{"formula": "CaAl2O4(010) slab", "sg": "P21/m", "case": "9.4 Å film", "xc": "r2SCAN", "ionization energy [eV]": 5.59}
{"formula": "scheelite-type ErVO4(001) slab", "case": "5.5 Å film", "xc": "r2SCAN", "ionization energy [eV]": 7.62}
{"formula": "KICl2(001) slab", "sg": "C2/c", "case": "13.0 Å film", "xc": "LDA", "ionization energy [eV]": 6.40}
{"formula": "InTaOBr4", "sg": "C2", "case": "isolated sheet, 4 layers", "xc": "PBEsol", "ionization energy [eV]": 6.16}
{"formula": "CsK2Br3", "sg": "Immm", "case": "(010) surface, 10.3 Å film", "xc": "PBEsol+D3(BJ)", "ionization energy [eV]": 5.80}
{"formula": "Na2HfI6", "sg": "R-3", "case": "isolated sheet, 3 layers", "xc": "r2SCAN", "ionization energy [eV]": 6.75}
{"formula": "LaIrSbO6(11-20) slab", "sg": "P312", "case": "5.3 Å film", "xc": "r2SCAN", "ionization energy [eV]": 5.82}
{"formula": "Pb5SnS6(110) slab", "sg": "P2/m", "case": "3.6 Å film", "xc": "LDA", "ionization energy [eV]": 4.18}